DFT results

PBE gives Ni3Fe (I4/mmm) (+1.5% uniaxial strain along [110], other dimensions held) an average nearest-neighbor distance of 2.504 Å, a minimum first-shell coordination distance d$_{min}$ of Fe of 2.504 Å and a maximum distance from Fe to its first-shell neighbors of 2.541 Å.

PBEsol gives LaYAl2O6 (I-42m) (+1.6% biaxial strain in the (001) plane, other dimensions held) an average nearest-neighbor distance of 2.008 Å, a minimum first-shell coordination distance d$_{min}$ of O of 1.885 Å and a maximum distance from O to its first-shell neighbors of 1.930 Å.

PBEsol gives a 2D sheet of GeS an average nearest-neighbor distance of 2.379 Å, a thickness between the outermost atoms of 2.407 Å, a lattice constant a of 3.752 Å, a unit cell dimension b of 3.981 Å and an average distance from the S site to its 3 nearest neighbors of 2.471 Å.

PBEsol gives orthorhombic Ru$_{2}$CuNi intermetallic (Pmmm, no. 47) ((001)-plane biaxial strain: +3%, cell clamped out of plane) an average nearest-neighbor distance of 2.540 Å, a minimum first-shell coordination distance d$_{min}$ of Cu of 2.555 Å and a maximum distance from Cu to its first-shell neighbors of 2.667 Å.